DFT results

## orthorhombic niobium pentoxide [Pnma]
DFT (r2SCAN) results
density ρ: 4.48 g/cm³
energy relative to competing phases: 87 meV per atom
cohesive energy: 6.67 eV atom⁻¹
experiment: Nb2O5 (phase not stated): density 4.47 g/cm³ (theoretical (fully dense)), cohesive energy 6.85 eV per atom (atomization enthalpy at 298 K, from measured heats, thermochemical cycle)

## monoclinic InHgK<sub>3</sub>TeS<sub>3</sub> [P2<sub>1</sub>/c]
DFT (r2SCAN) results
density ρ: 3.87 g/cm³
energy relative to competing phases: 17 meV per atom
cohesive energy: 2.87 eV atom⁻¹